Relaxed structures from a DFT study of an ordered monolayer of the amine C4H11N (R-NH2 → RNH2*, R = butyl) on bare θ-TaN(0001), ending in Ta

They can include metastable forms, forms that only their symmetry keeps from distorting, and reference structures, such as a clean host or a free molecule. Many lattices were held, and may come from another functional. Learned potentials proposed many of the starting structures, and made any amorphous part.

A slab (8 C, 22 H, 17 N and 20 Ta atoms), relaxed in rev-vdW-DF2 with the first 15 atoms held:
67
Lattice="-7.6124 1.465 0 -2.5375 -4.395 0 0 0 36" pbc="T T F"
Ta -5.075 -2.93 1
Ta -7.612 -1.465 1
Ta -2.538 -1.465 1
Ta -5.075 0 1
Ta 0 0 1
N -6.767 -2.93 2.44
N -1.692 -2.93 2.44
N -4.229 -1.465 2.44
N -6.767 0 2.44
N -1.692 0 2.44
Ta -5.075 -2.93 3.88
Ta -7.612 -1.465 3.88
Ta -2.538 -1.465 3.88
Ta -5.075 0 3.88
Ta 0 0 3.88
N -6.768 -2.928 5.329
N -1.691 -2.928 5.332
N -4.226 -1.465 5.329
N -6.768 -0.002 5.329
N -1.693 -0.002 5.33
Ta -5.076 -2.929 6.779
Ta -7.615 -1.463 6.789
Ta -2.535 -1.466 6.789
Ta -5.074 0.001 6.779
Ta -7.612 1.464 6.783
N -6.773 -2.919 8.201
N -9.296 -1.458 8.221
N -4.219 -1.465 8.2
N -6.771 -0.01 8.201
N -1.697 -0.011 8.198
Ta -2.536 -4.384 9.637
Ta -5.066 -2.939 9.635
Ta -5.083 0.001 9.636
Ta -7.602 -1.487 9.757
Ta -2.557 -1.453 9.762
N -7.449 -1.551 12.108
H -6.412 -1.584 12.066
H -3.645 -1.36 12.149
N -2.611 -1.381 12.123
H -5.053 0.802 12.391
H -5.035 -3.748 12.549
H -2.323 -2.308 12.457
H -7.697 -0.639 12.508
H -0.959 -0.179 12.56
H -9.083 -2.727 12.675
C -7.996 -2.68 12.878
C -2.009 -0.286 12.9
C -7.72 -2.714 14.379
C -2.073 -0.402 14.421
H -5.349 -0.468 14.46
H -6.631 -2.674 14.566
H -2.906 -3.5 14.688
H -4.454 -2.668 14.766
H -1.573 -1.333 14.755
H -3.122 -0.484 14.758
H -6.858 0.379 14.776
H -8.151 -1.825 14.882
C -5.774 0.407 14.989
C -3.934 -3.592 15.083
C -5.547 0.265 16.492
C -3.889 -3.665 16.608
H -4.473 0.21 16.73
H -6.021 -0.648 16.887
H -0.854 -0.194 16.946
H -4.901 -3.656 17.041
H -3.338 -2.811 17.036
H -5.964 1.126 17.041

A slab (8 C, 22 H, 17 N and 20 Ta atoms), relaxed in rev-vdW-DF2 with the first 15 atoms held:
67
Lattice="-7.6124 1.465 0 -2.5375 -4.395 0 0 0 36" pbc="T T F"
Ta -5.075 -2.93 1
Ta -7.612 -1.465 1
Ta -2.538 -1.465 1
Ta -5.075 0 1
Ta 0 0 1
N -6.767 -2.93 2.44
N -1.692 -2.93 2.44
N -4.229 -1.465 2.44
N -6.767 0 2.44
N -1.692 0 2.44
Ta -5.075 -2.93 3.88
Ta -7.612 -1.465 3.88
Ta -2.538 -1.465 3.88
Ta -5.075 0 3.88
Ta 0 0 3.88
N -6.769 -2.927 5.329
N -1.69 -2.928 5.333
N -4.227 -1.465 5.329
N -6.769 -0.002 5.33
N -1.692 -0.002 5.329
Ta -5.075 -2.929 6.778
Ta -7.615 -1.463 6.79
Ta -2.535 -1.466 6.788
Ta -5.074 0 6.778
Ta -0.001 -0.001 6.785
N -6.77 -2.919 8.198
N -1.687 -2.918 8.224
N -4.218 -1.467 8.2
N -6.774 -0.007 8.2
N -1.699 -0.01 8.202
Ta -10.14 -2.92 9.642
Ta -5.071 -2.939 9.632
Ta -5.078 0.018 9.627
Ta -7.603 -1.49 9.769
Ta -2.566 -1.469 9.755
H -6.235 -1.217 11.975
N -2.734 -1.391 12.097
N -7.269 -1.25 12.076
H -3.262 -0.499 12.077
H -7.532 -0.276 12.281
H -4.477 -2.461 12.456
H -1.82 -1.178 12.511
H -3.007 -3.401 12.6
C -3.448 -2.422 12.871
H -7.123 -3.123 12.977
H -8.731 -2.417 13.032
C -7.663 -2.174 13.159
C -3.472 -2.228 14.384
C -7.387 -1.615 14.553
H -4.002 -1.288 14.64
H -7.877 -0.625 14.646
H -5.182 -3.513 14.685
H -6.304 -1.421 14.675
H -2.443 -2.115 14.773
H -1.093 0.052 14.771
C -4.152 -3.413 15.072
H -8.935 -2.807 15.476
H -7.312 -3.469 15.674
C -7.886 -2.523 15.679
C -4.172 -3.311 16.596
H -4.638 -2.367 16.923
H -3.151 -3.335 17.009
C -7.79 -1.862 17.054
H -8.405 -0.946 17.094
H -2.201 0.255 17.052
H -6.754 -1.57 17.287
H -8.136 -2.533 17.855

A slab (8 C, 22 H, 17 N and 20 Ta atoms), relaxed in rev-vdW-DF2 with the first 15 atoms held:
67
Lattice="-7.6124 1.465 0 -2.5375 -4.395 0 0 0 36" pbc="T T F"
Ta -5.075 -2.93 1
Ta -7.612 -1.465 1
Ta -2.538 -1.465 1
Ta -5.075 0 1
Ta 0 0 1
N -6.767 -2.93 2.44
N -1.692 -2.93 2.44
N -4.229 -1.465 2.44
N -6.767 0 2.44
N -1.692 0 2.44
Ta -5.075 -2.93 3.88
Ta -7.612 -1.465 3.88
Ta -2.538 -1.465 3.88
Ta -5.075 0 3.88
Ta 0 0 3.88
N -6.764 -2.93 5.329
N -1.693 -2.932 5.33
N -4.229 -1.468 5.329
N -6.769 0.002 5.329
N -1.69 0.002 5.333
Ta -2.541 -4.393 6.791
Ta -5.072 -2.931 6.788
Ta -7.613 -1.466 6.779
Ta -2.538 -1.465 6.784
Ta -5.076 0.001 6.776
N -6.758 -2.935 8.199
N -1.697 -2.938 8.203
N -4.236 -1.476 8.202
N -6.774 0.008 8.197
N -1.691 0.011 8.222
Ta -2.527 -1.452 9.638
Ta -7.619 -1.447 9.639
Ta -5.078 -0.018 9.628
Ta -5.108 -2.925 9.751
Ta -7.575 1.452 9.77
H -6.381 -3.435 11.978
N -2.46 -4.151 12.095
N -5.379 -3.207 12.094
H -2.92 -3.231 12.165
H -0.581 -0.498 12.371
H -2.4 0.299 12.363
H -8.136 -2.03 12.469
H -5.906 0.657 12.835
C -8.863 -2.724 12.939
H -5.98 -1.398 12.906
H -4.244 -1.657 12.957
C -5.215 -2.164 13.125
H -2.47 -1.901 14.114
H -8.321 -0.351 14.197
C -9.083 -2.347 14.408
H -6.251 -3.305 14.637
C -5.336 -2.689 14.552
C -1.591 -2.306 14.65
H -4.489 -3.37 14.769
H -9.975 -2.863 14.808
H -8.229 -2.726 14.999
H -6.198 -0.875 15.339
H -4.445 -0.975 15.524
C -5.376 -1.569 15.593
C -1.675 -1.955 16.134
H -1.789 -0.872 16.297
H -2.534 -2.454 16.611
H -8.38 -0.816 16.669
C -5.559 -2.081 17.02
H -6.51 -2.63 17.125
H -4.75 -2.772 17.306
H -5.565 -1.257 17.75

A slab (4 C, 11 H, 10 N and 12 Ta atoms), relaxed in rev-vdW-DF2 with the first 9 atoms held:
37
Lattice="2.5375 4.395 0 -5.0749 0 0 0 0 36" pbc="T T F"
Ta 0 0 1
Ta -2.538 1.465 1
Ta 0 2.93 1
N -1.692 0 2.44
N 0.846 1.465 2.44
N -1.692 2.93 2.44
Ta 0 0 3.88
Ta -2.538 1.465 3.88
Ta 0 2.93 3.88
N 0.845 1.467 5.33
N -1.689 2.93 5.33
N 0.845 4.393 5.33
Ta -5.074 0 6.782
Ta -2.537 1.464 6.782
Ta 0 2.931 6.788
N 0.841 1.474 8.202
N -1.682 2.93 8.204
N 0.842 4.387 8.205
Ta -0.002 0.003 9.64
Ta -2.535 1.47 9.642
Ta -0.005 2.935 9.768
N 0.095 2.934 12.093
H 1.113 2.818 12.213
H -2.569 0.587 12.444
H -0.351 2.042 12.35
H -1.508 4.075 12.795
C -0.408 4.05 12.916
H 1.109 3.931 14.45
C 0.005 4.001 14.384
H -2.644 1.748 14.618
H -0.393 3.087 14.867
C -3.01 0.845 15.144
H -4.115 0.896 15.096
C -2.555 0.875 16.602
H -1.454 0.864 16.672
H -2.915 1.777 17.12
H -0.394 4.393 17.154

A slab (4 C, 11 H, 10 N and 12 Ta atoms), relaxed in rev-vdW-DF2 with the first 9 atoms held:
37
Lattice="2.5375 4.395 0 -5.0749 0 0 0 0 36" pbc="T T F"
Ta 0 0 1
Ta -2.538 1.465 1
Ta 0 2.93 1
N -1.692 0 2.44
N 0.846 1.465 2.44
N -1.692 2.93 2.44
Ta 0 0 3.88
Ta -2.538 1.465 3.88
Ta 0 2.93 3.88
N 0.845 1.467 5.33
N -1.689 2.93 5.33
N 0.845 4.393 5.331
Ta 0 0.001 6.782
Ta -2.536 1.465 6.782
Ta 0 2.93 6.787
N 0.842 1.474 8.203
N -1.682 2.932 8.205
N 0.841 4.387 8.202
Ta -2.542 1.463 9.641
Ta -2.539 4.391 9.642
Ta -0.003 2.925 9.768
N 0.005 3.004 12.09
H 1.012 3.096 12.288
H -0.428 3.926 12.25
H -1.671 1.876 12.591
H -0.136 1.005 12.663
C -0.619 1.966 12.93
C -0.552 2.222 14.432
H -1.022 3.199 14.666
H 0.505 2.302 14.757
H -2.3 1.034 14.866
H -0.779 0.144 14.978
C -1.254 1.115 15.219
C -1.234 1.337 16.73
H -1.72 2.291 16.997
H -0.2 1.373 17.112
H -1.762 0.531 17.264

A slab (4 C, 11 H, 10 N and 12 Ta atoms), relaxed in rev-vdW-DF2 with the first 9 atoms held:
37
Lattice="2.5375 4.395 0 -5.0749 0 0 0 0 36" pbc="T T F"
Ta 0 0 1
Ta -2.538 1.465 1
Ta 0 2.93 1
N -1.692 0 2.44
N 0.846 1.465 2.44
N -1.692 2.93 2.44
Ta 0 0 3.88
Ta -2.538 1.465 3.88
Ta 0 2.93 3.88
N 0.845 1.467 5.33
N -1.689 2.93 5.331
N 0.845 4.393 5.33
Ta 0 0 6.782
Ta -2.537 1.465 6.782
Ta -0.001 2.93 6.788
N 0.841 1.475 8.203
N -1.683 2.928 8.203
N 0.838 4.387 8.204
Ta -2.541 1.467 9.643
Ta 2.529 4.394 9.636
Ta 0.016 2.923 9.772
N -0.219 2.984 12.092
H -1.042 3.608 12.071
H -0.579 2.045 12.309
H 1.362 4.232 12.647
H -2.789 1.959 12.857
C 0.742 3.443 13.121
C -3.44 2.341 13.669
H -4.061 1.484 13.998
H 0.189 3.901 13.96
H -2.011 3.721 14.515
H -1.008 1.398 14.795
C -2.624 2.864 14.854
C -1.725 1.823 15.513
H 1.756 3.274 15.61
H -2.319 0.988 15.922
H -1.149 2.258 16.346

A slab (8 C, 22 H, 23 N and 28 Ta atoms), relaxed in rev-vdW-DF2 with the first 21 atoms held:
81
Lattice="-10.1499 2.93 0 -2.5375 -4.395 0 0 0 36" pbc="T T F"
Ta -5.075 -2.93 1
Ta -7.612 -1.465 1
Ta -2.538 -1.465 1
Ta -10.15 0 1
Ta -5.075 0 1
Ta 0 0 1
Ta -7.612 1.465 1
N -6.767 -2.93 2.44
N -1.692 -2.93 2.44
N -9.304 -1.465 2.44
N -4.229 -1.465 2.44
N -6.767 0 2.44
N -1.692 0 2.44
N -9.304 1.465 2.44
Ta -5.075 -2.93 3.88
Ta -7.612 -1.465 3.88
Ta -2.538 -1.465 3.88
Ta -10.15 0 3.88
Ta -5.075 0 3.88
Ta 0 0 3.88
Ta -7.612 1.465 3.88
N -6.769 -2.929 5.331
N -1.693 -2.933 5.33
N -9.302 -1.465 5.329
N -4.229 -1.465 5.328
N -6.769 -0.002 5.33
N -1.69 -0.001 5.331
N -9.305 1.467 5.33
Ta -5.075 -2.929 6.781
Ta -7.612 -1.466 6.79
Ta -2.535 -1.467 6.78
Ta -10.15 0.001 6.783
Ta -5.078 0.001 6.782
Ta -0.001 0 6.788
Ta -7.611 1.466 6.783
N -6.771 -2.926 8.208
N -1.698 -2.937 8.202
N -9.296 -1.467 8.207
N -4.23 -1.467 8.192
N -6.772 -0.01 8.206
N -1.686 0.001 8.205
N -9.309 1.472 8.204
Ta -10.158 0 9.641
Ta -7.615 1.46 9.644
Ta -5.087 -2.949 9.654
Ta -2.558 -1.449 9.651
Ta -5.053 -0.011 9.655
Ta -12.677 -1.464 9.765
Ta -7.614 -1.456 9.77
H -8.755 -1.7 12.106
N -7.727 -1.597 12.105
N -0.071 -0.018 12.092
H -7.334 -2.525 12.308
H -1.08 -0.018 12.302
H -9.87 1.958 12.261
H -5.226 -0.492 12.515
H -11.007 -0.437 12.515
H -7.528 0.396 12.729
H -2.351 -2.447 12.751
C -12.034 -0.504 12.928
C -7.294 -0.613 13.125
C -5.811 -0.741 13.426
H -5.569 -1.801 13.64
H -3.27 0.182 13.974
H -7.877 -0.757 14.059
C -11.987 -0.851 14.412
H -5.589 1.184 14.398
H -9.042 2.521 14.536
C -5.357 0.121 14.603
H -2.862 -3.802 14.833
H -10.104 0.149 14.753
C -3.862 -0.046 14.88
H -1.372 -1.772 15.059
H -3.637 -1.089 15.163
C -11.12 0.137 15.194
H -5.938 -0.145 15.506
H -3.513 0.607 15.696
C -11.034 -0.19 16.684
H -10.58 -1.183 16.844
H -1.885 -3.132 17.148
H -10.423 0.548 17.227

A slab (8 C, 22 H, 23 N and 28 Ta atoms), relaxed in rev-vdW-DF2 with the first 21 atoms held:
81
Lattice="-5.0749 5.86 0 -7.6124 -1.465 0 0 0 36" pbc="T T F"
Ta -5.075 0 1
Ta 0 0 1
Ta -7.612 1.465 1
Ta -2.538 1.465 1
Ta -10.15 2.93 1
Ta -5.075 2.93 1
Ta -7.612 4.395 1
N -6.767 0 2.44
N -1.692 0 2.44
N -9.304 1.465 2.44
N -4.229 1.465 2.44
N -6.767 2.93 2.44
N -9.304 4.395 2.44
N -4.229 4.395 2.44
Ta -5.075 0 3.88
Ta 0 0 3.88
Ta -7.612 1.465 3.88
Ta -2.538 1.465 3.88
Ta -10.15 2.93 3.88
Ta -5.075 2.93 3.88
Ta -7.612 4.395 3.88
N -6.769 0 5.335
N -1.688 0 5.331
N -9.301 1.464 5.33
N -4.23 1.465 5.328
N -6.768 2.927 5.331
N -9.305 4.395 5.327
N -4.231 4.398 5.331
Ta -7.612 -1.462 6.796
Ta -5.079 0 6.784
Ta -7.612 1.462 6.795
Ta -2.533 1.465 6.779
Ta -10.149 2.931 6.778
Ta -5.077 2.931 6.78
Ta -7.611 4.393 6.779
N -6.778 0 8.235
N -1.681 0 8.208
N -9.294 1.464 8.205
N -4.229 1.465 8.185
N -6.771 2.922 8.208
N -9.305 4.395 8.189
N -4.232 4.405 8.204
Ta -2.569 1.475 9.645
Ta -10.157 2.92 9.642
Ta -7.622 4.414 9.641
Ta -5.055 0 9.658
Ta -5.054 2.924 9.65
Ta -7.601 1.486 9.762
Ta -5.082 5.823 9.777
H -7.151 2.659 12.02
N -7.653 -1.391 12.104
N -7.612 1.736 12.114
H -8.204 -0.529 12.178
H -6.67 -1.16 12.313
H -4.865 3.086 12.301
H -9.42 2.684 12.394
H -6.921 1.124 12.564
H -9.478 0.956 12.717
H -6.658 4.684 12.768
C -8.865 1.862 12.89
C -5.634 4.953 13.092
C -4.746 3.725 13.205
H -3.692 4.043 13.184
H -4.653 0.954 13.532
H -5.715 5.441 14.084
C -4.347 1.523 14.428
H -3.251 1.611 14.378
C -8.699 2.142 14.382
C -5.017 2.899 14.462
H -8.12 3.076 14.518
H -6.104 2.771 14.583
H -7.087 0.72 14.734
H -9.7 2.351 14.805
H -8.703 0.104 15.088
C -8.061 1 15.176
H -4.594 0.93 15.323
H -4.684 3.463 15.355
C -7.864 1.346 16.651
H -7.199 2.216 16.768
H -8.826 1.597 17.127
H -7.422 0.508 17.21

A slab (8 C, 22 H, 23 N and 28 Ta atoms), relaxed in rev-vdW-DF2 with the first 21 atoms held:
81
Lattice="-10.1499 2.93 0 -2.5375 -4.395 0 0 0 36" pbc="T T F"
Ta -5.075 -2.93 1
Ta -7.612 -1.465 1
Ta -2.538 -1.465 1
Ta -10.15 0 1
Ta -5.075 0 1
Ta 0 0 1
Ta -7.612 1.465 1
N -6.767 -2.93 2.44
N -1.692 -2.93 2.44
N -9.304 -1.465 2.44
N -4.229 -1.465 2.44
N -6.767 0 2.44
N -1.692 0 2.44
N -9.304 1.465 2.44
Ta -5.075 -2.93 3.88
Ta -7.612 -1.465 3.88
Ta -2.538 -1.465 3.88
Ta -10.15 0 3.88
Ta -5.075 0 3.88
Ta 0 0 3.88
Ta -7.612 1.465 3.88
N -6.769 -2.929 5.331
N -1.693 -2.932 5.33
N -9.302 -1.465 5.33
N -4.229 -1.466 5.327
N -6.768 -0.003 5.331
N -1.689 -0.001 5.331
N -9.305 1.467 5.33
Ta -5.075 -2.929 6.781
Ta -7.612 -1.465 6.79
Ta -2.535 -1.467 6.781
Ta -10.15 0 6.783
Ta -5.077 0.001 6.782
Ta 0 0 6.79
Ta -7.612 1.465 6.782
N -6.769 -2.924 8.207
N -1.696 -2.939 8.207
N -9.293 -1.465 8.201
N -4.23 -1.467 8.19
N -6.771 -0.008 8.207
N -1.683 0 8.206
N -9.311 1.474 8.206
Ta -2.549 -1.445 9.645
Ta -10.153 0.006 9.64
Ta -7.601 1.465 9.637
Ta -5.084 -2.944 9.652
Ta -5.053 -0.004 9.653
Ta -7.624 -1.469 9.773
Ta -10.148 2.923 9.777
N -12.568 -1.364 12.114
N -7.529 -1.315 12.102
H -11.584 -1.655 12.2
H -6.998 -0.434 12.186
H -2.449 -3.296 12.356
H -6.898 -2.074 12.39
H -0.997 -1.619 12.487
H -9.422 -0.541 12.488
H -2.381 0.605 12.486
H -9.233 -2.262 12.854
H -3.387 -1.534 12.968
C -8.737 -1.277 12.951
C -0.75 -0.686 13.031
C -2.029 0.063 13.391
H -4.839 0.387 13.432
C -3.135 -0.891 13.836
H -10.343 1.972 13.949
H -4.362 -3.578 14.175
C -4.408 -0.178 14.279
C -8.488 -0.92 14.413
H -8.045 0.094 14.47
H -2.766 -1.554 14.643
H -5.175 -0.892 14.621
H -10.546 -0.339 14.735
H -7.745 -1.611 14.855
H -4.212 0.528 15.104
H -10.178 -1.999 15.217
C -9.781 -0.966 15.231
C -9.595 -0.503 16.675
H -9.247 0.542 16.712
H -8.847 -1.121 17.197
H -10.535 -0.564 17.245
